First-principles data

When Cs$_2$SeS$_2$ (No. 36) (-1% axial strain in the [001] direction) is calculated with rSCAN, the theoretical band gap is 1.5 eV.

When Mg3Sc2Co2 (C2/m) is calculated with DFT (LDA), the density of states within about 0.2 eV of the Fermi level is 0.720 states/eV per atom.

We ran DFT-r2SCAN on Hf3SnC4 (Pm) (on the lattice of Ge3SnC4) and found that its mean distance to the nearest neighbour is 1.880 Å and its mean distance from the Hf site to its first shell of neighbours is 2.218 Å.

When Sn$_2$MgSb$_2$ (No. 36) is calculated with DFT-PBEsol, the density of states within about 0.2 eV of the Fermi level is 0.297 states/eV per atom.

We ran DFT-r2SCAN on AgBaPSe$_4$ (No. 82) (using the BaAgPS$_4$ cell parameters) (remark: doubtful: it relaxed to a cell whose proportions differ from the given one's by over 8%) and found that its mean electron mass is 1.76 m_e.

When BeMgSi$_2$As$_4$ (No. 82) (-1% (001) biaxial strain) is calculated with LAK (remark: doubtful), the mean electron mass is 0.37 m_e.

We ran DFT-PBEsol on Fe$_2$MgSr$_3$O$_9$ (No. 164) (-4.5% (0001) biaxial strain) (remark: doubtful) and found that its mean electron mass is 1.85 m_e.

We ran HISS on InFe$_7$CN (No. 216) and found that its theoretical band gap is 0.0 eV.

When TiSnZr$_2$Te$_8$ (No. 12) (+3% (001) biaxial strain) is calculated with r2SCAN+D3(BJ), the lattice constant a is 14.32 Å, the lattice constant b is 8.276 Å, the lattice constant c is 8.160 Å, the density is 5.843 g/cm³, the mean distance to the nearest neighbour is 2.859 Å and the shortest distance from Ti to its first shell of neighbours is 2.800 Å.

When AlLiAg$_2$Sc$_4$ (No. 166) is calculated with DFT (LDA) (remark: doubtful: it includes the strain energy of another functional's geometry), the energy of formation is -0.2 eV/atom.

When FeNb$_8$ (No. 69) (under 8 GPa) is calculated with DFT-r2SCAN, the longest distance from Fe to its first shell of neighbours is 2.731 Å and the change in volume is -3.991 %.

When IBr3 (P-1) (at 1 GPa) is calculated with rev-vdW-DF2, the hole mass (harmonic mean over directions) is 1.801 m_e.